Calculated properties

According to GGA-PBEsol, tetragonal C2 Si1 W1 (I-42d) (+1% biaxial strain in the (001) plane) has a perpendicular strain ε$_⊥$ along the (001) normal of -1.276 %.
According to GGA-PBEsol, kesterite-type copper zinc tin sulfide (-0.8% biaxial strain in the (001) plane) has a perpendicular strain ε$_⊥$ along the (001) normal of 1.034 %.
At the GGA-PBEsol level, tetragonal C1 Pb3 (P-4m2) (+1% biaxial strain in the (001) plane) shows a perpendicular strain ε$_⊥$ along the (001) normal of -0.743 %.
At the GGA-PBEsol level, tetragonal Ba2 Te4 Zr1 (I4/mmm) (-0.8% biaxial strain in the (001) plane) shows a perpendicular strain ε$_⊥$ along the (001) normal of 0.513 %.
According to GGA-PBE, CuAu-ordered Ga$_{0.5}$Al$_{0.5}$N (+1% biaxial strain in the (001) plane) has a perpendicular strain ε$_⊥$ along the (001) normal of -1.079 %.
At the GGA-PBEsol level, tetragonal Ge1 Ir2 Si2 (I4/mmm) (+1.5% biaxial strain in the (001) plane) shows a perpendicular strain ε$_⊥$ along the (001) normal of -1.326 %.
According to GGA-PBEsol, tetragonal Cd1 Cu4 S8 Sn2 Zn1 (P-42m) (+1% biaxial strain in the (001) plane) has a perpendicular strain ε$_⊥$ along the (001) normal of -1.323 %.
At the GGA-PBE level, Cu2Sb (P4/nmm) (+1.5% biaxial strain in the (001) plane) shows a perpendicular strain ε$_⊥$ along the (001) normal of -1.334 %.